Calculated properties

With hybrid DFT (HSE06), we obtain for CaCu2SnGeTe4 in P1 a computed E_gap of 0.48 eV.